crystal & space group & functional & result \\
\hline
Y$_8$Sb$_3$AsTe$_4$ & No. 166 & r2SCAN+rVV10 & Fermi-level density of states 0.41 per eV per atom \\
Ag$_4$Mg$_7$La$_3$ & No. 12 & DFT-r2SCAN & bare conduction-electron plasma energy E$_p$ 2.97 eV; minimum principal-axis bare plasma energy ħω_p,min 2.38 eV; position of the lowest plasmon resonance 10.41 eV; Q$_{LSP}$ (−ε′/ε″) at 633 nm 0.90; opaque-surface solar absorptance α$_{sol}$ 31 %; visible transmittance T$_{vis}$ at a film thickness of 10 nm 34 % \\
Bi$_3$Rh$_4$MgLa$_2$ & No. 115 & DFT-r2SCAN & bare conduction-electron plasma energy E$_p$ 2.87 eV; minimum principal-axis bare plasma energy ħω_p,min 2.40 eV; position of the lowest plasmon resonance 11.60 eV; opaque-surface solar absorptance α$_{sol}$ 47 %; visible transmittance T$_{vis}$ at a film thickness of 10 nm 27 %; spectral width of the hyperbolic regime 0.00 eV \\
UKCs$_2$Te$_4$ & No. 10 & r2SCAN+rVV10 & NN U–Te separation 2.92 Å; NN K–Te separation 3.43 Å; NN Cs–Te separation 3.69 Å \\
Zr5Ni2Pt & I4/mcm & DFT-r2SCAN & density of states at the Fermi energy including spin-orbit interaction 1.09 per eV per atom; atomisation energy per atom including spin-orbit effects 5.78 eV/atom \\
NpAgTlS$_3$ & No. 63 & DFT-r2SCAN & E above hull 0.0 meV per atom; cohesive energy per atom 4.18 eV/atom; density 7.14 g/cm^3; E$_{form}$ (SOC) -1.115 eV/atom \\
Au$_2$La$_3$As$_4$ & No. 12 & r2SCAN+rVV10 & cell volume per atom 25 Å^3/atom \\
Ba$_3$Te$_2$O$_9$ & No. 194 & r2SCAN shifted to the HSE06 gap & RI at 589 nm (polarization ⊥ c) 1.92; index of refraction along c at a wavelength of 589 nm 1.91 \\
AgTiB & No. 166 & DFT-r2SCAN & absorption cross section per particle volume (C$_{abs}$/V) for a small sphere immersed in water, 400 to 700 nm 20 μm²/μm³; absorption cross section per particle volume (C$_{abs}$/V) for a small sphere immersed in water, 700 to 1350 nm 3.7 μm²/μm³ \\
KNaSnF6 & P312 & DFT-r2SCAN & conduction-band effective mass parallel to the ab plane 0.74 mₑ; electron effective mass along the c axis 0.80 mₑ \\
Sc2RuAl3 & P63/mmc & DFT-r2SCAN & ρλ along the worst axis 26.3 ×10⁻¹⁶ Ω m²; degree of transport spin polarisation 7 % \\
Ba2Pt2Zn & Fdd2 & DFT-r2SCAN & optical reflectivity R at 450 nm 39 %; optical reflectivity R at 550 nm 41 %; optical reflectivity R at 633 nm 47 %; optical reflectivity R at 650 nm 48 % \\
Pt$_3$Sc$_5$ & No. 193 & DFT-r2SCAN & partial DOS of Sc 3d states at E$_F$ per eV and Sc atom 1.02; partial DOS of Pt 5d states at E$_F$ per eV and Pt atom 0.12 \\
AlAu$_4$Cu$_2$Sb & No. 166 & DFT-r2SCAN & size of the Al NMR quadrupolar coupling C$_Q$ 1.00 MHz; frequency of the uppermost Al NQR line 0.300 MHz; electric field gradient V$_{zz}$ at Sb 18.3 ×10²¹ V/m²; EFG asymmetry parameter η at the Sb site 0.00; size of the Sb NMR quadrupolar coupling C$_Q$ 240 MHz; frequency of the uppermost Sb NQR line 71.9 MHz \\
RhTi$_4$C$_2$S & No. 187 & DFT-r2SCAN & interband contribution to ε$_2$ at 0.5 eV 74; interband contribution to ε$_2$ at 0.75 eV 46; interband contribution to ε$_2$ at 1 eV 31; interband contribution to ε$_2$ at 1.25 eV 30; interband contribution to ε$_2$ at 1.5 eV 23; interband contribution to ε$_2$ at 2 eV 18 \\
CaCuAu4 & C2/m & DFT-r2SCAN & shortest Cu–Cu distance 2.40 Å; NN Cu–Au separation 2.55 Å; NN Ca–Au separation 2.96 Å \\